Calculated properties

We ran DFT (r2SCAN) on TiTaNb₂ in Fm3̄m, No. 225 and found that its modulus of elasticity in shear is 24 GPa and its Young's modulus is 68 GPa.